Calculated properties

DFT (r2SCAN) run on PdSnZr (F-43m), Al incorporated on the Sn sublattice (Al(Sn)), substitution level 1/8 finished: length of lattice vector a = 6.343 angstrom, doped-site bond distance d_avg, averaged over the 4 nearest neighbours = 2.692 angstrom, volume change per atom = -0.698 %